Calculated properties

Y3MgN [R-3c, No. 167], (10-10) face, 3.9 Å thin film by PBEsol → γ_surf 1.2 J m-2
Sn6Ir4Zr [I-42m, No. 121], (001) face, 9.6 Å thin film by LDA (remark: doubtful: it includes the strain energy of another functional's geometry) → γ_surf 1.4 J m-2
Ti3Hf3GeSi2 [P-62m, No. 189], (10-10) face, 12.1 Å thin film by PBEsol → γ_surf 2.6 J m-2
Ba2AuN [R-3m], (11-20) surface, 6.0 Å film by HSE06 → γ_surf 0.5 J m-2
SnPt2Y2 [P4/mbm, No. 127], (100) face, 11.4 Å thin film by r²SCAN → γ_surf 1.4 J m-2
Ni2CoFe2Mn [P4/mmm, No. 123], (110) face, 6.9 Å thin film by SOGGA (remark: doubtful: it includes the strain energy of another functional's geometry) → γ_surf 2.8 J m-2
SrNiH6 [R-3m], (11-20) surface, 7.0 Å film by HSE06 → γ_surf 0.6 J m-2
Al2Zn3Cu4 [P-3m1, No. 164], (10-10) face, 7.2 Å thin film by PET-OMat-S (machine-learned potential) (remark: doubtful: the cells may differ in a second way, such as a distortion that only some of them made, so their differences needn't come from the stated change) → γ_surf 0.9 J m-2
Y2ZrIr3 [P63/mmc], (10-10) surface, 9.8 Å film by r²SCAN → γ_surf 1.9 J m-2
ZnCuAs [F-43m, No. 216], (110) face, 10.1 Å thin film by PET-OMAD-S (machine-learned potential) → γ_surf 0.9 J m-2
BaAuGa2 [Cmcm], (001) surface, 3.6 Å film by HSE06 (remark: doubtful: it includes the strain energy of another functional's geometry) → γ_surf 0.8 J m-2
AlPrGe [I4_1md, No. 109], (110) face, 4.4 Å thin film by MACE-MPA-0 (machine-learned potential) → γ_surf 1.0 J m-2
Al6Sc2Y [P6/mmm, No. 191], (10-10) face, 13.4 Å thin film by HSE12s (remark: doubtful: it includes the strain energy of another functional's geometry) → γ_surf 1.3 J m-2
Zn3Ca2Ge [Pmc2_1, No. 26], (110) face, 11.4 Å thin film by r²SCAN (remark: doubtful: it includes the strain energy of another functional's geometry) → γ_surf 1.2 J m-2
TiCu3 [Pmmn], (100) surface, 4.3 Å film by r²SCAN+D3(BJ) → γ_surf 2.2 J m-2
WTa2 [P-3m1, No. 164], (0001) face, 8.5 Å thin film by r²SCAN → γ_surf 3.0 J m-2
Au3V [P4/nmm, No. 129], (100) face, 4.7 Å thin film by LDA (remark: doubtful: it includes the strain energy of another functional's geometry) → γ_surf 1.9 J m-2
V3Cr2 [I4/mmm], (001) surface, 7.3 Å film by r²SCAN → γ_surf 2.8 J m-2
AuAsTe [P-1], (001) surface, 12.1 Å film by PBEsol → γ_surf 0.3 J m-2
FeSeS [P2_1/c, No. 14], (010) face, 8.3 Å thin film by PBEsol → γ_surf 1.4 J m-2
Sc3NO3 [P2_1/m, No. 11], (010) face, 4.7 Å thin film by PBEsol → γ_surf 1.8 J m-2
InNb4C2Se [P-6m2, No. 187], (11-20) face, 4.8 Å thin film by PBEsol → γ_surf 2.2 J m-2
VTi3C2Sb2 [P3m1, No. 156], (11-20) face, 8.0 Å thin film by PET-OMAD-S (machine-learned potential) → γ_surf 2.0 J m-2
InZnCsP2 [C2/m, No. 12], (010) face, 4.2 Å thin film by HISS (remark: doubtful: it includes the strain energy of another functional's geometry) → γ_surf 0.4 J m-2